The reaction PH3(g) → PH2* + H* (dissociative adsorption) at two bonded surface atoms (bare Si and bare Si) on otherwise H-terminated Si(110) (1.25 nm² cell) was studied in transition-state theory on HSE06-D3(BJ)//r2SCAN+rVV10 with a ωB97M-V cluster correction (remark: r2SCAN+rVV10 missed its lab check on barriers), where its log10 of the number of barrier crossings per second per free site from the gas at 1 Torr, 400 °C equals 3.3, its log10 of the number of barrier crossings per second per free site from the gas at 1 Torr, 600 °C equals 3.1, its log10 of the number of barrier crossings per second per free site from the gas at 1 Torr, 800 °C equals 3.0, its log10 of the number of barrier crossings per second per free site from the gas at 1 Torr, 1000 °C equals 3.0, its log10 of the rate constant in s⁻¹ from the adsorbed state at 400 °C equals 6.8 and its log10 of the rate constant in s⁻¹ from the adsorbed state at 600 °C equals 8.2. The reaction O-MoCl4* + SiH4 → O-MoHCl3* + SiH3Cl (ligand swap with a co-reactant; following O-H* + MoCl5 → O-MoCl4* + HCl; the grafted Mo is bonded to one O of the surface) on SiO2(101) surface (α-cristobalite) bearing 4.9 OH/nm² as single silanols (1.63 nm² cell) was studied in transition-state theory on r2SCAN+rVV10 (remark: not checked against measurements), where its log10 of the number of barrier crossings per second per free site from the gas at 1 Torr, 100 °C equals -4.6, its log10 of the number of barrier crossings per second per free site from the gas at 1 Torr, 200 °C equals -3.2, its log10 of the number of barrier crossings per second per free site from the gas at 1 Torr, 300 °C equals -2.2, its log10 of the number of barrier crossings per second per free site from the gas at 1 Torr, 400 °C equals -1.5 and its log10 of the rate constant in s⁻¹ from the adsorbed state at 100 °C equals 3.9. The reaction C2H4(g) → C2H4* (addition to dangling bonds; one C atom bonds to each site) at neighbouring atoms of two dimers in one row (bare Ge and bare Ge) on bare silicon (001) wafer surface, 2×1 reconstructed (2.36 nm² cell) was studied in transition-state theory on RPBE//r2SCAN+rVV10 (remark: r2SCAN+rVV10 missed its lab check on barriers; a state with two lone dangling bonds may have a lower, spin-polarized form), where its log10 of the number of barrier crossings per second per free site from the gas at 1 Torr, 400 °C equals 0.4, its log10 of the number of barrier crossings per second per free site from the gas at 1 Torr, 600 °C equals 0.8, its log10 of the number of barrier crossings per second per free site from the gas at 1 Torr, 800 °C equals 1.1 and its log10 of the number of barrier crossings per second per free site from the gas at 1 Torr, 1000 °C equals 1.3.